Computed values

P$_{2}$SiZn [#115]
functional: r2SCAN
calculated density: 3.42 g/cm^3
signed distance to the hull of all other phases (positive above): 48 meV/atom
cohesive energy: 3.59 eV/atom
expt.: P2SiZn (I-42d): density = 3.39 g/cm³ (X-ray)

Al$_{2}$CuLiS$_{4}$ [#4]
functional: r2SCAN
volume: 19 Å^3/atom

AlCuGa [#166]
functional: r2SCAN
B$_{0}$: 102 GPa

SSe$_{2}$Zn$_{3}$ [#156]
functional: DD-r²SCANH with spin-orbit coupling
calculated E$_{g}$: 2.9 eV